Simulation summary

At the HISS level, a Ge dangling bond bonded to two Si atoms and one Ge atom near the interface between SiO2 and fully relaxed Si0.75Ge0.25(001) (1.4 Å into the Si0.75Ge0.25 from interface 1, total charge +1, reaction: Ge-H + H in a bond of the channel → bare Ge + H2) (remark: one path at one site in one model; the reactants have a lower arrangement; the same calculation in HSE06 missed its lab check) shows an Ea,fwd of 0.90 eV and an energy of reaction (final minus initial state) of 0.00 eV.